Calculated properties

DFT (LDA) predicts that Nb$_{3}$C$_{2}$ in P$\bar{3}$m1 has a volume of 12.5 Å³ per atom.